{"compound": "(101) surface of α-cristobalite SiO2 with an areal chlorine density of 4.9 nm⁻²", "system": "reaction BuSH → SBu* + H* (by S-H scission, opening one of the surface's Si-O bonds; BuSH = butanethiol), 1.63 nm² surface unit cell, gas-phase pressure of 10 Pa", "method": "transition-state theory on optB88-vdW//r²SCAN+rVV10", "remark": "r2SCAN+rVV10 missed its lab check on sticking probabilities; a lower path may exist; the product can fall back, so it assumes a further step that takes 1 s; with estimated vibrations", "log10 of the net rate per site in s⁻¹, ignoring competing reactions (150 °C)": -25.4, "log10 of the net rate per site in s⁻¹, ignoring competing reactions (250 °C)": -23.3, "log10 of the net rate per site in s⁻¹, ignoring competing reactions (350 °C)": -21.8, "log10 of the net rate per site in s⁻¹, ignoring competing reactions (450 °C)": -20.8}
{"compound": "amorphous Si3N4 with 4.3 NH2 and 4.3 NH per nm²", "system": "reaction N-H* + Ru(tmm)(CO)3 → N-Ru(CO)3(tmm·H)* (Ru(tmm)(CO)3 = tricarbonyl(trimethylenemethane)ruthenium) at a full inhibitor layer of 2,2,6,6-tetramethyl-3,5-heptanedione (enol) (bound by Hthd + NH2* → C11H19O2* + NH3; 1.7 per nm²), less one molecule per cell,, 1.16 nm² cell, gas at 10 Pa", "method": "transition-state theory on HSE06-D3(BJ)//r²SCAN+rVV10", "remark": "not checked against measurements; from a constrained structure, not a true saddle; its edge-sharing tetrahedra may be unusually reactive; one patch of a glass that a learned potential made; the product can fall back, so it assumes a further step that takes 1 s; the reference layer relaxed to a lower form; the slab has a lower form; the true top may be higher; with estimated vibrations", "log10 of the net rate per site in s⁻¹, ignoring competing reactions (150 °C)": -11.9, "log10 of the net rate per site in s⁻¹, ignoring competing reactions (250 °C)": -12.2, "log10 of the net rate per site in s⁻¹, ignoring competing reactions (350 °C)": -12.4}
{"compound": "bare ruthenium(0001)", "system": "reaction Ru(EtCp)2 → C14H17Ru* + H* (by C-H scission; Ru(EtCp)2 = bis(ethylcyclopentadienyl)ruthenium) at a full inhibitor layer of CF3COOH (bound by CF3COOH → C2O2F3* + ½ H2; 6.3 per nm²), less one molecule per cell,, 1.57 nm² surface unit cell, gas-phase pressure of 10 Pa", "method": "transition-state theory on optB88-vdW//r²SCAN+rVV10", "remark": "not checked against measurements; assumes that the H is carried off; the inhibitors move aside, over an unknown barrier; with estimated vibrations", "log10 of the net rate per site in s⁻¹, ignoring competing reactions (150 °C)": -11.1, "log10 of the net rate per site in s⁻¹, ignoring competing reactions (250 °C)": -9.3, "log10 of the net rate per site in s⁻¹, ignoring competing reactions (350 °C)": -8.0}